Calculated properties

crystal; system; theory; remark; result
bixbyite In2O3; Ca at the In position, 6-coordinate In site, mean In–O bond length 2.18 Å, spin-only moments 2 μB (charge +1) and 1 μB (charge 0); HSE06 hybrid DFT; "the same atoms are lower as another defect; from an extrapolated curve; such barriers missed their lab check, and real ones can be far lower"; "electron capture barrier E_b (classical, CCD, initial charge state q = +1) 0.18 eV; non-radiative electron-capture barrier by Marcus theory, starting from charge state +1 0.36 eV"
hexagonal AlN (layered, basal planes fixed flat) with 6.25% Mg cation-site occupancy and a compensating N-site vacancy fraction of 2.08%; zero stress, one Al45Mg3N47 special quasirandom structure (SQS); DFT (PBEsol); not checked against measurements; energy relative to the wurtzite phase 126.6 meV per formula unit
Fe adatom on bare InAs(110); -; DFT (PBEsol); "the same calculation in r2SCAN+rVV10 missed its lab check on barriers; the adatom is metastable, as it's lower once it enters or rearranges the surface; it may sink or react before it hops; it lies within the top layers, so is no ordinary adatom; functionals disagree on its spin"; activation energy for adatom hopping along the easiest direction 0.329 eV
the reaction CH3F* → CH3* + F* on Hf/N-terminated HfN(100); -; harmonic transition-state theory on RPBE//rev-vdW-DF2; a structure isn't fully relaxed; "log10(k_1/s⁻¹), forward step, T = 200 °C 10.8; log10(k_1/s⁻¹), forward step, T = 300 °C 11.3; log10(k_1/s⁻¹), forward step, T = 400 °C 11.6; log10(k_rev/s⁻¹) at 300 °C, per site at unit coverages -18.8; log10 of the reaction probability per incident gas molecule at 300 °C -4.0"